Calculated properties

| Crystal | Space group | Case | Functional | Remark | Electron affinity [eV] |
|---|---|---|---|---|---|
| monoclinic Cu2SiS3 | Cc | (010) surface, 16.6 Å film | HSEsol | - | 4.5 |
| ZnKSb | P-6m2 | (11-20) facet, 4.5-Å-thick slab | DFT (LDA) | - | 2.7 |
| ordered Cd0.5Hg0.5S | P-4m2 | (100) facet, 10.4-Å-thick slab | HISS | - | 4.4 |
| cesium hexachloroplumbate(IV) | P-3m1 | (10-10) facet, 18.9-Å-thick slab | hybrid DFT (HSE06) | - | 4.5 |
| ZnNaKO2 | C2/c | (001) facet, 8.9-Å-thick slab | DFT (r2SCAN) | - | 1.6 |
| ordered Mg0.25Hg0.5Zn0.25S | R3m | (11-20) facet, 10.1-Å-thick slab | HISS | - | 4.0 |
| chromium(II) bromide | P4_2/mnm | (001) facet, 7.5-Å-thick slab | PBEsol+U | - | 5.4 |
| TlNa2As | P2_1/m | (010) facet, 6.8-Å-thick slab | DFT (PBEsol) | - | 3.0 |
| In6PSb5 | C2/m | (110) facet, 7.9-Å-thick slab | DFT (r2SCAN) | - | 4.0 |
| ZnSi2O5 | Cmcm | (001) facet, 9.7-Å-thick slab | hybrid DFT (HSE06) | - | 3.6 |
| PdBaS2 | - | (110) film, ≈11 Å thick, Ba → Sr substitution at the outermost Ba sites | HSEsol | - | 3.1 |
| LaOH | R-3m | (11-20) surface, 6.0 Å film | DFT (r2SCAN) | - | 1.0 |
| SnTiHfS6 | R3 | sheet, 2 layers thick | N12-SX | doubtful: the cells may differ in a second way, such as a distortion that only some of them made, so their differences needn't come from the stated change | 5.7 |
| Bi2SSeI2 | - | Br substituting for I (site 2 of 2) in a sheet, 1 in 12 | HISS | doubtful | 4.5 |
| ordered Cd0.25Hg0.5Zn0.25S | P3m1 | (11-20) facet, 8.1-Å-thick slab | DFT (PBEsol) | - | 4.5 |
| SiBiTe3 | P-31m | sheet, 2 layers thick | r²SCAN+D3(BJ) | - | 3.9 |
| ZrTiS2Se2 | P2/m | sheet, 1 layer | mBEEF | - | 5.8 |
| ordered LaP0.5As0.5 | R-3m | (11-20) facet, 8.5-Å-thick slab | LDA+SOC | - | 3.5 |
| Si | P21/m | (110) surface, 9.7 Å film, hydrogen-capped | hybrid DFT (HSE06) | - | 3.4 |
| SnFBr | P2_1/m | sheet, 2 layers thick | rVV10 | - | 2.4 |
| ordered In0.8Al0.2Sb | I-4m2 | (100) facet, 4.6-Å-thick slab | BEEF-vdW | - | 4.0 |
| BaCa2Br6 | P-31m | (11-20) surface, 11.0 Å film | DFT (r2SCAN) | - | 2.2 |
| Cs2KI3 | P-3m1 | (11-20) surface, 7.9 Å film | HSE12s | - | 1.6 |
| ordered AlAs0.2Sb0.8 | Imm2 | (100) facet, 6.4-Å-thick slab | hybrid DFT (HSE06) | - | 4.8 |